| Compound | Symmetry | Functional | Hill-averaged shear modulus G_H [GPa] | Polycrystalline Young's modulus (Hill) [GPa] | Voigt-Reuss-Hill Poisson ratio ν_VRH | Polycrystalline longitudinal sound velocity [km s⁻¹] | v_t (polycrystal) [km s⁻¹] |
|---|---|---|---|---|---|---|---|
| Fr2TeS2 | Cmc2_1 | PBEsol | 9.10 | 22.75 | 0.250 | 2.145 | 1.239 |